Formula  Symmetry  Method  Remark  Result  measured
cubic CaNaCs₂F₆  Fm3̄m  HSE06  -  sizes of the largest moments within atomic spheres (F) 0.17 μB  -
DyVO3  P21/c  HSE06  4f moments left out  sizes of the largest moments within atomic spheres (V) 1.50 μB  DyVO3 (distorted perovskite, Pnma): ordered moment 1.2 μB (for V, 4.2 K, neutron diffraction)
Ba2PdInO6  Fm-3m  HSE06  -  sizes of the largest moments within atomic spheres (Pd) 0.36 μB  -
monoclinic Ir₂Y₅O₁₂  C2/m  HSE06  -  sizes of the largest moments within atomic spheres (Ir) 0.82 μB; sizes of the largest moments within atomic spheres (O) 0.14 μB  -
tetragonal HfLi₂NaF₈  I4̄  HSE06  -  sizes of the largest moments within atomic spheres (F) 0.20 μB  -
monoclinic barium superoxide  C2/c  HSE06  -  sizes of the largest moments within atomic spheres (O) 0.34 μB  -
cubic HgNaFr₂F₆  Fm3̄m  HSE06  -  sizes of the largest moments within atomic spheres (Hg) 0.33 μB; sizes of the largest moments within atomic spheres (F) 0.12 μB  -
rhombohedral Fe₃Mg₃O₈  R3̄m  HSE06  -  sizes of the largest moments within atomic spheres (Fe) 3.95 μB; sizes of the largest moments within atomic spheres (O) 0.22 μB  -